crystal, symmetry, system, functional, result
Lu1 Mg5 Pd3 Zn3, Imm2, -, SOGGA, volume 16.8 Å³/atom
Cl3 Ge1 H4 N1, R3, at 0.5 GPa, r2SCAN+rVV10, calculated smallest direct gap 2.303 eV